## orthorhombic In5AsSb4 (Imm2, No. 44), (100) facet, 9.1 Å film
r2SCAN meta-GGA results
ionization potential: 4.85 eV